rhombohedral Ga4BN4Sb [R3m]; BLYP; density of states N(E) averaged over approximately E_F ± 0.2 eV: 0.084 states/eV per atom
hexagonal SrAuAs [P-6m2], (0001) biaxial strain, ε = -2.4%; r²SCAN+SOC; density of states N(E) averaged over approximately E_F ± 0.2 eV: 0.260 states/eV per atom; avg. Fermi velocity v_F: 3.934 10⁵ m/s
tetragonal Nb2WGe2 [P4/mbm]; DFT-PBEsol; density of states N(E) averaged over approximately E_F ± 0.2 eV: 0.601 states/eV per atom; VRH shear modulus G: 105.2 GPa; Young's modulus (Voigt–Reuss–Hill average): 270.5 GPa; elastic stiffness c11: 343.5 GPa; elastic stiffness c12: 164.4 GPa; elastic stiffness c13: 152.8 GPa
orthorhombic La6SnPb2 [Amm2], cell parameters taken from La6GePb2; vdW-DF3-opt2; density of states N(E) averaged over approximately E_F ± 0.2 eV: 1.011 states/eV per atom